| formula | theory | remark | φ_Bn [eV] | φ_Bp [eV] |
|---|---|---|---|---|
| 1L-PdSe2 in contact with MoSi2(110) | r2SCAN+rVV10 with HSE06 band edges | the sheet didn't stay whole; this method failed a lab check: a barrier's change between two contacts, against spectra | 0.784 | 1.46 |